Calculated properties

r²SCAN+rVV10 predicts that a (10-13) slab of BSCl (P3m1) (remark: may be polar) has a surface energy σ of 0.57 J/m².
r²SCAN+rVV10 gives NiAlF7 (P21) a volume per atom of 11.1 A^3/atom.
r²SCAN predicts that a (11-20) slab of double perovskite La2MgGeO6 (against: GaAs) has a VBM depth below vacuum (semi-local functional) of 6.65 eV and an electron affinity (semilocal DFT) of 1.68 eV.
r²SCAN predicts that a (100) slab of CeZr2N4 (Pnma) has a surface energy σ of 1.55 J/m².